Computed values

the gas-phase ligand exchange B(CH2CH3)2(CH3) + Zn(C2H5)2 → B(CH2CH3)3 + Zn(C2H5)(CH3) by r2SCAN-D4//ωB97X-D3(BJ) (remark: not checked against measurements) -> ΔrH(298 K) -10.9 kJ/mol